Calculated properties

1. Pb4Sn5Si3 in P3m1, No. 156, at 1 GPa: r²SCAN electronic DOS in a window of about ±0.4 eV centered on the Fermi energy 0.189 states/eV per atom
2. Ta3Co7MoAl in P3m1: HSE06 electronic DOS in a window of about ±0.4 eV centered on the Fermi energy 0.466 states/eV per atom, spin polarization near the Fermi level 1.66 %, largest single-site spin moment (m_max) 2.280 μB
3. MoRuIrO6 in P-3m1, at 4 GPa: r²SCAN electronic DOS in a window of about ±0.4 eV centered on the Fermi energy 0.263 states/eV per atom, spin polarization near the Fermi level -7.76 %, largest single-site spin moment (m_max) 1.774 μB
4. RhFe7V4Si4 in P-43m, No. 215: MS-PBEl electronic DOS in a window of about ±0.4 eV centered on the Fermi energy 0.647 states/eV per atom, spin polarization near the Fermi level 77.31 %, largest single-site spin moment (m_max) 0.896 μB
5. MnCdOS in Pmmn, No. 59, spins parallel: WC electronic DOS in a window of about ±0.4 eV centered on the Fermi energy 0.339 states/eV per atom, spin polarization near the Fermi level 17.62 %, largest single-site spin moment (m_max) 3.687 μB
6. Zr3SnS4Se4 in P3m1, No. 156: rev-vdW-DF2 electronic DOS in a window of about ±0.4 eV centered on the Fermi energy 0.180 states/eV per atom
7. Pt6MnLi5 in Immm, No. 71, no spin: optPBE-vdW electronic DOS in a window of about ±0.4 eV centered on the Fermi energy 0.730 states/eV per atom
8. SnNb3S5Se3 in P3m1, No. 156, at 1.5 GPa: TASK electronic DOS in a window of about ±0.4 eV centered on the Fermi energy 0.456 states/eV per atom
9. Pt5Si3 in Pbam, No. 55: PBEsol electronic DOS in a window of about ±0.4 eV centered on the Fermi energy 0.299 states/eV per atom
10. Hf3CrSc3N8 in R-3m, No. 166: BLYP electronic DOS in a window of about ±0.4 eV centered on the Fermi energy 0.273 states/eV per atom, spin polarization near the Fermi level 65.52 %, largest single-site spin moment (m_max) 2.138 μB
11. cubic GaV4S8, +1.5% biaxial strain in the (001) plane, other dimensions held: LAK electronic DOS in a window of about ±0.4 eV centered on the Fermi energy 0.670 states/eV per atom
12. PbIr2 in Pnma, No. 62: r²SCAN electronic DOS in a window of about ±0.4 eV centered on the Fermi energy 0.629 states/eV per atom, Hill shear modulus 49.00 GPa, Hill-averaged Young's modulus 134.3 GPa, ν_H 0.370, longitudinal sound velocity v_l (polycrystalline) 3.535 km/s, shear sound speed (polycrystalline) 1.606 km/s